First-principles data

Within r2SCAN meta-GGA, indium diffusing by the vacancy mechanism in ZrB2 (P6/mmm, no. 191) (replacing zirconium, with a zirconium-site vacancy as its partner) (remark: not checked against measurements; activation energies built on it missed their lab check) is found to have a migration barrier (within the (001) plane) of 5.19 eV, a upper bound on the migration barrier (in all three dimensions) of 8.51 eV and a top of the highest hop in which the guest moves (above the lowest guest-vacancy pair) of 0.81 eV.